First-principles data

Calculations on a Ga atom (in C2H6GaO; bonded to O and C, and to 2 O of the surface) of the adsorbed product of the step O-GaEt2* + H2O → O-GaEt(OH)* + C2H6 (earlier: GaEt3 binds at O-H and loses Et as C2H6) on amorphous InGaZnO4 with 6.9 OH groups/nm² (coverage 0.86 per nm²) with r2SCAN+rVV10 (remark: one small patch, and a learned potential made the glass; the surface is metastable, as it has a lower form; the product may have lower forms) yield a bond length Ga-O of 1.93 Å, a bond length Ga-C of 1.95 Å, a shortest bond length Ga-O (to the surface) of 1.87 Å, a longest bond length Ga-O (to the surface) of 1.93 Å and a height above the adsorbate-free surface's top heavy atom of 0.7 Å. With r2SCAN+rVV10, we obtain for a Ga atom (in C4H10GaO; bonded to O and C, and to 2 O of the surface) of the adsorbed product of the step O-GaEt2* + N2O → O-GaEt(OEt)* + N2 (earlier: GaEt3 binds at O-H and loses Et as C2H6) on OH-terminated β-Ga2O3(010) with 5.8 terminal and 5.8 bridging hydroxyls per nm² (coverage 0.73 per nm²) (remark: the product may have lower forms) a bond length Ga-O of 1.90 Å, a bond length Ga-C of 1.95 Å, a shortest bond length Ga-O (to the surface) of 1.85 Å, a longest bond length Ga-O (to the surface) of 1.96 Å and a height above the adsorbate-free surface's top heavy atom of -0.1 Å.